At the r²SCAN level, an In atom (bonded to 6 O; 3.02 Å from the defect) at interstitial H (charge +1; as a hydroxyl; nearest metals Ga at 2.6 Å, In at 2.6 Å, In at 2.8 Å, In at 3.0 Å and In at 3.3 Å) in non-crystalline In–Ga–Zn oxide with [In]:[Ga]:[Zn] = 4:1:1 (remark: not checked against measurements; a learned potential made the glass; the structure isn't a minimum in HSE06; includes a lasting rearrangement of the glass; without the cell's charged background, about 0.2 eV higher per unit of positive charge; with the core hole its sign may differ) shows an initial-state chemical shift of the In 1s binding energy from its mean in the defect-free film of 0.59 eV and an initial-state In 1s core-level shift (CLS) from the same atom's binding energy in the pristine structure of 0.28 eV.

According to TASK, substitutional Zn on the Si site near the a-SiO2/a-InGaZnO4 interface, model 2 (0.9 Å from interface 2 in a-SiO2, coordinated by 4 O) (remark: one site in one model; includes a wider rearrangement of the stack; not converged with the cell's size; the same calculation in HSE06 missed its lab check) has a (-1/-2) charge transition level above the VBM of amorphous InGaZnO4 of 0.20 eV.